Calculated properties

compound  symmetry  theory  total magnetic moment per atom [μB/atom]
tetragonal HfTaCN  P4/mmm  r²SCAN  0.00
hexagonal Mg3CuZn5  P63/mcm  r²SCAN  0.00